Calculated properties

reaction Pt(MeCp)(CH3)3(g) + 9 H2O(g) → Pt(s) + 9 CO(g) + 17 H2(g) by ωB97M(2) with measured sublimation enthalpies (remark: the same calculation in ωB97M-V missed its lab check) → enthalpy of reaction at 298 K 10.54 eV
CdF₂ (bulk) (space group Fm-3m), etch reaction CdF2(s) + H(Me2amd)(g) → CdF(Me2amd)(g) + HF(g) (Me2amd = N,N'-dimethylacetamidinate) by rev-vdW-DF2//r2SCAN+rVV10 (remark: only r2SCAN+rVV10 has a lab check's verdict) → energy change of the overall reaction per etched atom 2.43 eV
elemental silicon-I, S_Si–Se_Si center, charge +1, spin 1/2, about C3v symmetry, nucleus: Si with 4 Si at 2.35 to 2.36 Å, 3.86 Å from the atom with the most spin, mean of 3 alike by HSE (remark: probably depends on the cell's size; sensitive to the k-mesh) → local spin population from Voronoi analysis 0.006 electrons, atomic s spin population ρ_s (PAW sphere) 0.002 electrons
dried a-SiO₂ slab with a free OH coverage of 1.4 nm⁻² and strained Si exposed at the surface, N atom (bonded to 2 C and Zr, and to Si of the surface; one of 2 alike) of intact adsorbed ZrCp(NMe2)3, coverage 0.69 per nm² by r2SCAN on r2SCAN+rVV10 geometries (remark: one small patch, and a learned potential made the glass; the surface is metastable, as it has a lower form; partly dissociated, with a bond stretched by over 18%; at best metastable, as a reacted form is lower) → net Bader charge of the nitrogen atom in the ground state -1.45 e, Bader atomic charge q(N) in the core-hole final state, hole charge counted -1.28 e, core-hole-induced increase in the adsorbate's Bader electron count (overestimates CT) 0.16, range (max − min) of N 1s shifts over like atoms in the initial-state approximation 0.06 eV
gas-phase TaCl₄(N,N'-dimethylacetamidinato) → TaCl₄ + N,N'-dimethylacetamidinato, Me-amd: N,N'-dimethylacetamidinato by ωB97M-V//ωB97X-D3(BJ) (remark: not checked against measurements) → 0 K bond dissociation energy 4.00 eV
beta-Ga2O3 (space group C2/m), C on O's site, threefold (two tetrahedral Ga neighbors) O site, charge -1, 1 unpaired electron, no free-carrier scattering, 1e20 defects/cm³ by PBEsol (partly with r2SCAN force constants) + T-matrix and Boltzmann transport (remark: the same calculation in r2SCAN missed its lab check on dopants that give free carriers; the defect's scattering is probably a little low; leaves out scattering by the defect's spin or reorientation; the longest shear waves are probably too slow) → average phonon-defect scattering rate at 1 THz 0.11 ns⁻¹
wurtzite aluminium nitride (space group P6₃mc), Mg_Al–Ti_Al center, charge -1, spin 1/2, about Cs symmetry, nucleus: Ti with 4 N at 1.90 to 2.09 Å, part of the defect and with the most spin by HSE (remark: transition-metal guests' couplings missed their lab check; the orbital term is left out, and may be large) → ⁴⁷Ti anisotropic hyperfine coupling b (A∥ = a + 2b) 16.0 MHz
amorphous In-Ga-Zn-O (In:Ga:Zn = 5:1:3), Zn atom (neighbours O at 1.96, 1.97 and 2.01 Å; H at 1.66 Å; nearest metal Zn at 2.75 Å; 1.66 Å from the defect) at an O vacancy holding one H (charge -1; as H on metal; the missing O was bonded to 2 In and 2 Zn; nearest metals Zn at 1.7 Å, Zn at 2.0 Å, In at 2.3 Å, In at 2.4 Å and Ga at 3.5 Å) by r²SCAN (remark: such values missed their lab check; a learned potential made the glass; it may ionize in a larger cell; metals trap two of the electrons, and in HSE06 such forms are almost never as stable as charge +1) → ⁶⁷Zn quadrupolar coupling constant C_Q 9.2 MHz, EFG asymmetry parameter η 0.08